First-principles data

At the DFT-r2SCAN level, orthorhombic Sn3SiCGe3 (Amm2, no. 38) (remark: doubtful: the cell and its end members may not have kept one structure) shows an energy of mixing from Si4CGe3 and Sn4CGe3 in the Amm2 structure of 23.80 meV/atom.